First-principles data

DFT-PBEsol gives Pt4SiGe3 in R3m (on the lattice of Sn4SiGe3) (remark: doubtful: a control may not isolate what it is meant to, or may not be quite as described) a lowest optical phonon at the zone centre (negative if imaginary) of 25.03 cm⁻¹.